Computed values

Formula & Space group & System & Functional & Remark & Surface formation energy [J/m^2] \\
\hline
(110) orthorhombic Y₃RhPd₂InSn₂ surface & Amm2 & 3.6 Å film & r2SCAN+SOC & doubtful: it includes the strain energy of another functional's geometry & 1.25 \\
Y2GaSi2 & Immm & (100) surface, 6.0 Å film & DFT (r2SCAN) & - & 1.40 \\
(0001) rhombohedral Fe₄Co₃ surface & R3̄m & 5.7 Å film & r2SCAN+rVV10 & - & 2.90 \\
(101̄1) trigonal MgZn₂N₂ surface & P3̄m1 & 7.7 Å film & hybrid DFT (HSE06) & - & 1.06 \\
(110) tetragonal Cu₄As surface & I4/m & 12.3 Å film & r2SCAN+D3(BJ) & doubtful: it includes the strain energy of another functional's geometry & 1.91 \\
(112̄0) rhombohedral CoPdNi₅ surface & R3m & 6.3 Å film & DFT-PBEsol & - & 2.39 \\
YNiSiN & P4/nmm & (100) surface, 9.0 Å film & hybrid DFT (HSE06) & doubtful: it includes the strain energy of another functional's geometry & 1.78 \\
(010) monoclinic La₈AuZn₂ surface & C2/m & 7.8 Å film & hybrid DFT (HSE06) & doubtful: it includes the strain energy of another functional's geometry & 0.81 \\
SnSSe & F-43m & (001) surface, 10.6 Å film & WC & doubtful: it includes the strain energy of another functional's geometry & 0.33 \\
(010) monoclinic Cd₂ZnTe₃ surface & Cc & 20.2 Å film & r2SCAN+D3(BJ)-ATM & doubtful: it includes the strain energy of another functional's geometry & 0.38 \\
(100) tetragonal Mn₄Co₃Ni surface & I4/mmm & 10.0 Å film & r2SCAN+rVV10 & doubtful: it includes the strain energy of another functional's geometry & 2.68 \\
(110) tetragonal MgY₂Sc surface & P4mm & 14.9 Å film & HISS & doubtful: it includes the strain energy of another functional's geometry & 1.01 \\
(110) monoclinic AgBi₂F₈ surface & C2/m & 10.5 Å film & hybrid DFT (HSE06) & doubtful: it includes the strain energy of another functional's geometry & 0.23 \\
(100) tetragonal Ti₅Au₂Al surface & I4/mmm & 10.0 Å film & hybrid DFT (HSE06) & doubtful: it includes the strain energy of another functional's geometry & 1.83 \\
(110) tetragonal ZrMoO₄ surface & I4₁/amd & 8.8 Å film & MACE-MPA-0 (machine-learned potential) & - & 1.10 \\
In4AlP2Sb3 & Imm2 & (010) surface, 6.6 Å film & PET-OMat-S (machine-learned potential) & - & 0.47 \\